Ni₃Al₅ (C2/m)
functional: PET-OMat-S (machine-learned potential)
bulk modulus B_0: 111 GPa

Ba5Cd (C2/m)
functional: DFT-r2SCAN
bulk modulus B_0: 10 GPa

BaY₂Hg₄ (Immm)
functional: SevenNet-l3i5 (machine-learned potential)
bulk modulus B_0: 41 GPa

ZrW₂ (P6₃/mmc)
functional: SevenNet-0 (machine-learned potential)
bulk modulus B_0: 212 GPa

YRuZn₄ (F4̄3m)
functional: PET-OMAD-S (machine-learned potential)
bulk modulus B_0: 120 GPa

Cs₂PdH₆ (Fm3̄m), same cell size and shape as Rb₂PdH₆
functional: DFT (LDA)
bulk modulus B_0: 31 GPa

MgCuAgI4 (Ama2)
functional: PET-OMat-S (machine-learned potential)
bulk modulus B_0: 14 GPa

Sn5Ge10Pb (P3m1)
functional: MACE-MPA-0 (machine-learned potential)
bulk modulus B_0: 52 GPa